Calculated properties

Q: What does ωB97X-D3(BJ) give for gaseous Ta(CH3O)2(CH3)3?
A: The permanent dipole moment is 0.81 D.

Q: What does ωB97X-D3(BJ) give for gaseous RhH(EtCp)F(CO)?
A: The permanent dipole moment is 4.86 D.

Q: What does ωB97X-D3(BJ) give for gaseous Mo((CH3)3CNH)((CH3)3CN)(N(CH3)2)2(CH3O)?
A: The permanent dipole moment is 2.96 D.